BaLaS2F (P4/nmm) was studied in DFT (PBEsol), where its hole eff. mass (directional harmonic avg.) equals 1.341 m_e, its Voigt–Reuss–Hill shear modulus equals 10.23 GPa, its Young's modulus (Voigt–Reuss–Hill average) equals 28.89 GPa, its C11 equals 100.9 GPa and its C12 equals 39.02 GPa.

Within HISS, a (110) film of Cu8Sb (about 11 Å thick, with Ag for the outermost Cu) is found to have a density of electronic states g(E) within roughly 0.2 eV on either side of the Fermi level of 0.285 states/eV per atom.

Tin replacing arsenic (SnAs) (next to 1 Al and 3 Ga) in InGaAlAs3 (P3m1, trigonal) (substitution level 1/12) was studied in revTPSS, where its computed energy gap between occupied and unoccupied states equals 0.000 eV.

The (110) surface of MgSiO3 post-perovskite (Cmcm) (5.2 Å film) was studied in r2SCAN+rVV10, where its surface formation energy equals 1.34 J/m².

Ta8Nb2C7S (Cc) (far pair) was studied in hybrid DFT (HSE06), where its density of electronic states g(E) within roughly 0.4 eV on either side of the Fermi level equals 0.285 states/eV per atom.

Within MACE-MPA-0 (machine-learned potential), La2AlInO2 (P4mm, tetragonal) is found to have a mixing energy relative to LaInO and LaAlO in the P4/nmm structure of -1.546 meV atom⁻¹.

Within HISS, Ba3Hf3As5P (Cm) is found to have a density of electronic states g(E) within roughly 0.4 eV on either side of the Fermi level of 0.076 states/eV per atom and a mixing energy relative to BaHfAs2 and BaHfP2 in the R-3m structure of 1.694 meV atom⁻¹.

LiYS2 (I41/amd, tetragonal) was studied in DFT (PBEsol), where its E_f equals -1.90 eV atom⁻¹.

Within DFT (r2SCAN), gold replacing lithium (AuLi) in LiLa2FeO6 (R-3, rhombohedral) (substitution level 1/4) (remark: not the ground state) is found to have a unit cell dimension a of 5.554 Å, a cell parameter along the c axis of 13.21 Å, a mean distance between the dopant and its 6 nearest neighbours of 2.001 Å and a relative change in mean atomic volume of 4.913 %.

SrPd2As4 (I4/mmm, tetragonal) was studied in DFT (PBEsol), where its K0 equals 80 GPa.

Within hybrid DFT (HSE06), TiVGe (P4/nmm, tetragonal) is found to have a density of electronic states g(E) within roughly 0.4 eV on either side of the Fermi level of 0.412 states/eV per atom.

Within DFT (PBEsol), vanadium replacing manganese in Mn2Co5Ni (I4/mmm, tetragonal) (substitution level 1/8) is found to have a density of electronic states g(E) within roughly 0.4 eV on either side of the Fermi level of 1.456 states/eV per atom, a spin polarization around the Fermi energy of 36.62 %, a cell spin magnetic moment of 17.71 Bohr magnetons and a maximum local spin moment of 2.305 Bohr magnetons.

Within DFT (r2SCAN), Si substituting for C in Ti6CSb2 (P-62m) (1 in 6) is found to have a density of electronic states g(E) within roughly 0.4 eV on either side of the Fermi level of 0.832 states/eV per atom.

Iodine replacing tellurium (ITe) (6-fold site) in hexagonal Sb2Te (P-3m1, trigonal) (substitution level 1/12) was studied in OFR2, where its density of electronic states g(E) within roughly 0.4 eV on either side of the Fermi level equals 0.341 states/eV per atom.

Within hybrid DFT (HSE06), the (110) surface of Mo3Cr (P4/mmm, tetragonal) (6.5 Å thick) is found to have a computed VBM–CBM gap of 0.00 eV.

Hg2Zn8S2Te5Se3 (C2, monoclinic) was studied in PET-MAD-S 1.6 (machine-learned potential), where its atomic volume equals 26.1 Å³ per atom.